DFT results

| compound | case | theory | remark | result |
|---|---|---|---|---|
| the reaction HCHO* → HCO* + H* on Ru(10-11) | - | r2SCAN+rVV10//rev-vdW-DF2 | the same calculation in rev-vdW-DF2 missed its lab check | forward activation barrier from the adsorbed reactant 0.11 eV; apparent activation energy relative to the gas-phase reactant -2.13 eV |
| reaction RhCp(CO)2* → RhCp(CO)* + CO* on Rh(111) precovered with 12.7 H per nm² | slab cell with a surface area of 1.57 nm² | r2SCAN+rVV10//rev-vdW-DF2 | the same calculation in rev-vdW-DF2 missed its lab check on clean surfaces' barriers; the slab's lower magnetic state isn't used | forward activation barrier from the adsorbed reactant 0.11 eV; apparent activation energy relative to the gas-phase reactant -2.93 eV; change in transition-state energy from the clean surface, with both energies relative to the gas 0.67 eV |
| elementary step SiHCl2* → SiCl2* + H* on the Ni-terminated (100) surface of δ-Ni2Si (axes b < a < c) | - | rev-vdW-DF2 | this method missed its lab check | forward activation barrier from the adsorbed reactant 0.25 eV |
| dissociation of adsorbed COOH into adsorbed CO2 and adsorbed H on the Si-terminated (021) surface of C49-TiSi2 (indexed with a < c < b) | - | rev-vdW-DF2 | this method missed its lab check | forward activation barrier from the adsorbed reactant 0.71 eV |
| the reaction MoBr2* → MoBr* + Br* on Si-terminated tetragonal MoSi2(112) | - | rev-vdW-DF2 | this method missed its lab check | forward activation barrier from the adsorbed reactant 0.53 eV |
| Al(C2H5)Br2* → AlBr2* + C2H5* on Al-terminated γ-TiAl(110) | - | r2SCAN+rVV10//rev-vdW-DF2 | the same calculation in rev-vdW-DF2 missed its lab check; the slab's lower magnetic state isn't used | forward activation barrier from the adsorbed reactant 0.28 eV; apparent activation energy relative to the gas-phase reactant -1.71 eV |
| surface dissociation step COOH* + * → CO2* + H* on Co/Si-terminated CoSi(100) | - | rev-vdW-DF2 | this method missed its lab check | forward activation barrier from the adsorbed reactant 1.19 eV |
| bond scission of adsorbed (CH3)3CN that gives CH3C(CH2)(CH3)N* and H* on molybdenum (111) | - | r2SCAN+rVV10//rev-vdW-DF2 | the same calculation in rev-vdW-DF2 missed its lab check | forward activation barrier from the adsorbed reactant 0.65 eV |
| the reaction NbH3Cp2* → NbH2Cp2* + H* on Si-terminated NbSi2(10-12) precovered with 4.9 I per nm² | 2.05 nm² cell | RPBE//rev-vdW-DF2 | the surface itself rearranges; the barrier may be far too high, as the path may not begin at the reactant's lowest pose; the layer rearranges into a higher form than its reference, and a lower one may exist; the reactant is unbound in this method, so this means little | forward activation barrier from the adsorbed reactant 2.71 eV |
| the reaction TiCl4* → TiCl3* + Cl* on N/Ti-terminated TiN(100) | - | optB88-vdW//rev-vdW-DF2 | the same calculation in rev-vdW-DF2 missed its lab check | forward activation barrier from the adsorbed reactant 1.20 eV; apparent activation energy relative to the gas-phase reactant -2.80 eV |
| the reaction SiClI3* → SiI3* + Cl* on Si-terminated PtSi(011) (axes b < a < c) | - | rev-vdW-DF2 | this method missed its lab check; a pose with a barely broken bond is lower; the path may rise further; it probably has a faster way to split; only an estimate, as no saddle converged | forward activation barrier from the adsorbed reactant 0.02 eV |
| the reaction SiClN(CH3)2* → SiN(CH3)2* + Cl* on Ni/Si-terminated NiSi(111) | - | r2SCAN+rVV10//rev-vdW-DF2 | the same calculation in rev-vdW-DF2 missed its lab check; the surface itself rearranges | forward activation barrier from the adsorbed reactant 0.63 eV |
| the reaction Al(Me-amd)(C2H5)2* → Al(Me-amd)(C2H5)* + C2H5* on Al/Rh-terminated RhAl(110) | Me-amd: N,N'-dimethylacetamidinate | rev-vdW-DF2 | this method missed its lab check | forward activation barrier from the adsorbed reactant 0.16 eV; apparent activation energy relative to the gas-phase reactant -1.63 eV |
| Ir(CO)3* → Ir(CO)2* + CO* on Al/Ir-terminated IrAl(110) | - | rev-vdW-DF2 | this method missed its lab check | forward activation barrier from the adsorbed reactant 0.12 eV |
| reaction Ru(CH3C(CH2)C(CH2)CH2)(CO)3* → Ru(CO)3* + CH3C(CH2)C(CH2)CH2* on Ru/Si-terminated CsCl-type RuSi(110) | - | r2SCAN+rVV10//rev-vdW-DF2 | the same calculation in rev-vdW-DF2 missed its lab check | forward activation barrier from the adsorbed reactant 0.96 eV |
| cleavage of hydrogen from surface-bound MoH2, with MoH and H both staying adsorbed, on Mo3Si(110) terminated by silicon | - | optB88-vdW//rev-vdW-DF2 | the same calculation in rev-vdW-DF2 missed its lab check; the top lies below the separated reactants or products | forward activation barrier from the adsorbed reactant 0.15 eV |
| SiHBr(a) → SiBr(a) + H(a) on the Si-terminated (112) face of the tetragonal polymorph of WSi2 | - | optB88-vdW//rev-vdW-DF2 | the same calculation in rev-vdW-DF2 missed its lab check; the surface itself rearranges; the barrier may be too low, as DFT didn't follow the whole path | forward activation barrier from the adsorbed reactant 0.62 eV |
| decomposition of adsorbed MoO(NH) to adsorbed MoO and NH over the Mo/N-terminated (001) surface of β-Mo2N | - | RPBE//rev-vdW-DF2 | - | forward activation barrier from the adsorbed reactant 1.81 eV |
| reaction Ir(cyclo[CCH2CH2CHCHCH2CH2CH])(MeCp)* → Ir(MeCp)* + cyclo[CCH2CH2CHCHCH2CH2CH]* on Ir(111) precovered with 5.0 O per nm² | slab cell with a surface area of 1.61 nm² | optB88-vdW//rev-vdW-DF2 | the same calculation in rev-vdW-DF2 missed its lab check on clean surfaces' barriers; only an estimate, as no saddle converged | forward activation barrier from the adsorbed reactant 2.04 eV; Ea of the reverse step, with the products adsorbed apart as the reference 2.28 eV |
| the reaction CpH* → (Cp)* + H* on W(110) | - | optB88-vdW//rev-vdW-DF2 | the same calculation in rev-vdW-DF2 missed its lab check | forward activation barrier from the adsorbed reactant 0.31 eV; apparent activation energy relative to the gas-phase reactant -2.10 eV |
| reaction cyclo[CH(SiCl2)CHCHCHCH]* → (Cp)* + SiCl2* on Sc/Si-terminated ScSi(010) (axes c < a < b) | - | optB88-vdW//rev-vdW-DF2 | the same calculation in rev-vdW-DF2 missed its lab check; the program warned about an electronic state; the saddle is mainly another motion than the bond's breaking; further bonds break past the saddle | forward activation barrier from the adsorbed reactant 0.39 eV |
| N(CH3)2 transfer from adsorbed Al(N(CH3)2)2Cl to the Al-terminated Al3Ti(110) surface to leave adsorbed Al(N(CH3)2)Cl | - | rev-vdW-DF2 | this method missed its lab check | forward activation barrier from the adsorbed reactant 0.86 eV; apparent activation energy relative to the gas-phase reactant -1.97 eV |
| reaction Ni(CO)4* → Ni(CO)3* + CO* on Al/Ni-terminated NiAl(110) precovered with 3.2 CH3 per nm² | slab cell with a surface area of 0.94 nm² | rev-vdW-DF2 | this method missed its lab check on clean surfaces' barriers; it may split as it lands | forward activation barrier from the adsorbed reactant 0.09 eV |
| SiClCH3* → CH3* + SiCl* step on the Si-terminated ZrSi2(021) slab (bulk axes ordered c < a < b) | - | optB88-vdW//rev-vdW-DF2 | the same calculation in rev-vdW-DF2 missed its lab check | forward activation barrier from the adsorbed reactant 1.41 eV |
| splitting of an adsorbed OC(O)C(O)O molecule into 2 CO2 adspecies on Cu(111) | - | optB88-vdW//rev-vdW-DF2 | the same calculation in rev-vdW-DF2 missed its lab check | forward activation barrier from the adsorbed reactant 0.71 eV |
| surface dissociation step AlBr3* + * → AlBr2* + Br* on Al/Sc-terminated Al3Sc(111) | - | rev-vdW-DF2 | this method missed its lab check | forward activation barrier from the adsorbed reactant 0.08 eV; apparent activation energy relative to the gas-phase reactant -1.96 eV |
| the reaction CH3CCHC(CH3)O* → CH3CCH* + CH3CO* on Si-terminated CoSi2(111) | - | r2SCAN+rVV10//rev-vdW-DF2 | the same calculation in rev-vdW-DF2 missed its lab check | forward activation barrier from the adsorbed reactant 0.37 eV |
| cleavage of hydrogen from surface-bound CNH2, with CNH and H both staying adsorbed, on TaSi2(10-12) terminated by silicon | - | rev-vdW-DF2 | this method missed its lab check; the surface itself rearranges | forward activation barrier from the adsorbed reactant 1.01 eV |